DFT results

formula	case	theory	modal KE fraction (N neighbour, 1.74 Å from defect P)	fraction of the mode's kinetic energy localized on the defect's P atom	modal KE fraction (N neighbour, 1.78 Å from defect P)	squared amplitude of the normalized mass-weighted eigenvector on a N atom close to the defect	fractional contribution to the mode kinetic energy from a Ga neighbour 1.93 Å away from the N of the defect
wurtzite gallium nitride	(N_i + P_N) complex, charge +1, C1 symmetry, local vibrational mode: the highest of 6 found about its light atoms	r²SCAN	0.42	0.17	0.15	0.10	0.02